First-principles data

Crystal	Space group	System	Functional	Result	expt.
monoclinic MgSbTe₂Br	C2/m, monoclinic	-	PET-OMat-S (machine-learned potential)	minimum optical phonon frequency ω_min at the Γ point (imaginary modes negative) 31.03 cm^-1	-
Ti3S2Se4	P-3m1	-	HSE06+D3(BJ)	calculated bandgap energy 0.0 eV	-
gamma-Mg₂GeO₄	-	-1% biaxial strain in the (001) plane	r2SCAN meta-GGA	E(ε) − E(0) 2.048 meV per atom; half-trace of the in-plane stress tensor (compression negative) -3.324 GPa	-
rhombohedral calcium molybdenum oxide Ca₃MoO₆	R3̄, rhombohedral	-	HSE12s	elastic stiffness c33 171.5 GPa; elastic stiffness c44 51.44 GPa; ν_H 0.299; polycrystalline P-wave velocity 7.174 km s⁻¹; polycrystalline shear wave velocity 3.842 km s⁻¹; Θ_D (elastic) 535.0 K	-
orthorhombic ordered Be₂Zr₀.₅Ti₀.₅	Immm, orthorhombic	+0.5% biaxial strain in the (001) plane	SOGGA	density of states N(E) averaged over approximately E_F ± 0.2 eV 0.553 states/eV per atom; E(ε) − E(0) 0.540 meV per atom; half-trace of the in-plane stress tensor (compression negative) 1.401 GPa	-
RuW2N3	Cm	-	DFT (PBEsol)	minimum optical phonon frequency ω_min at the Γ point (imaginary modes negative) 100.8 cm^-1; electron-phonon coupling constant λ 0.476; electronic mean free path ℓ at room temperature 4.555 nm	-
tetragonal YNi₂B₂C	I4/mmm, tetragonal	+1.2% biaxial strain in the (100) plane	r2SCAN meta-GGA	length of lattice vector c 10.54 Å; density ρ 6.111 g cm⁻³; nearest-neighbor distance averaged over all atoms 1.857 Å; minimum first-shell distance around Y 2.488 Å; longest Y bond length in the first coordination shell 2.488 Å; out-of-plane strain ε_⊥ for the (100) orientation -1.220 %	unstrained YNi2B2C (I4/mmm): c = 10.566 Å (298 K)
rhombohedral NaN₃	-	-	SevenNet-0 (machine-learned potential)	elastic stiffness c44 9.43 GPa; ν_H 0.308; polycrystalline P-wave velocity 4.959 km s⁻¹; polycrystalline shear wave velocity 2.612 km s⁻¹; Θ_D (elastic) 350.7 K	-
ZnHgS2	Pmn21	-0.75% biaxial strain in the (001) plane	HSE06 hybrid DFT	cell volume per atom 24 Å³ per atom	-
rhombohedral Al4C3	R-3m	-2% biaxial strain in the (10-10) plane	PET-MAD-S 1.6 (machine-learned potential)	E(ε) − E(0) 9.843 meV per atom; half-trace of the in-plane stress tensor (compression negative) -7.022 GPa	-
monoclinic ordered Cd₀.₂₅Hg₀.₇₅Te₀.₅Se₀.₅	C2, monoclinic	-	PET-OMat-S (machine-learned potential)	Hill shear modulus 14.00 GPa; modulus of elasticity (Hill average) 37.25 GPa; highest Γ-point phonon frequency of the simulation cell 163.1 cm^-1; ΔH_mix relative to CdHg₃Se₄ (I4̄2m) and CdHg₃Te₄ (I4̄2m) 3.451 meV per atom; ν_H 0.331; polycrystalline P-wave velocity 2.818 km s⁻¹	-
tetragonal TiPtAl₅ intermetallic	P4/mmm, tetragonal	-	r2SCAN meta-GGA	room-temperature resistivity 25 μΩ-cm	-